Simulation summary

crystal, case, method, remark, energy change on moving the defect from bulk TiSi2 to the boundary (negative if energetically favourable) [eV]
diffusion of the interstitial N along the (113) twin boundary in C54 TiSi2, with a the shortest axis and c the longest, DFT-PBEsol, not checked against measurements, -1.98